Crystal  Symmetry  Case  Method  Result
VNi7  Amm2  -  HSE  mean density of states in a window of roughly ±0.4 eV centred on E_F 0.784 states/eV per atom
Co6Al5Ge  Cmmm, no. 65  Cu_Co (14-fold site), doped with 8.33% copper  HSE  mean density of states in a window of roughly ±0.4 eV centred on E_F 0.254 states/eV per atom; spin polarisation near the Fermi level -0.93 %; cell spin magnetic moment 8.495 Bohr magnetons; maximum local spin moment 1.105 Bohr magnetons